DFT results

CaSnVO₅ (space group C2/c, no. 15) by HSE06 -> maximum absolute site-projected moment within V spheres 0.72 μ_B
Mn₂ThO₆ (space group C2/m, no. 12) by HSE06 -> maximum absolute site-projected moment within Mn spheres 2.58 μ_B
LaPd3Rh4O12 (space group Im-3) by HSE06 -> maximum absolute site-projected moment within Rh spheres 0.34 μ_B
Y₂Sc₂CBr₄Cl (space group C2/m, no. 12) by HSE06 -> maximum absolute site-projected moment within Sc spheres 0.12 μ_B
Na2TlCaF8 (space group Pmmm) by HSE06 -> maximum absolute site-projected moment within F spheres 0.26 μ_B
SrNbF₆ (space group R3̄m, no. 166) by HSE06 -> maximum absolute site-projected moment within Nb spheres 0.50 μ_B
Cs₃AgCu₂Cl₈ (space group C2/m, no. 12) by HSE06 -> maximum absolute site-projected moment within Cu spheres 0.67 μ_B, maximum absolute site-projected moment within Cl spheres 0.10 μ_B
Ag3MgF7 (space group C2/m) by HSE06 -> maximum absolute site-projected moment within Ag spheres 0.60 μ_B, maximum absolute site-projected moment within F spheres 0.10 μ_B
TiNb4Te8 (space group P63/mmc) by HSE06 -> maximum absolute site-projected moment within Ti spheres 0.88 μ_B
Cr₄V₂O₉ (space group P3̄c1, no. 165) by HSE06 -> maximum absolute site-projected moment within Cr spheres 2.44 μ_B, maximum absolute site-projected moment within V spheres 1.50 μ_B
K₂NaMnBr₅ (space group Cmc2₁, no. 36) by HSE06 -> maximum absolute site-projected moment within Mn spheres 4.46 μ_B
IrO2 (space group Pa-3) by HSE06 -> maximum absolute site-projected moment within Ir spheres 0.44 μ_B, maximum absolute site-projected moment within O spheres 0.20 μ_B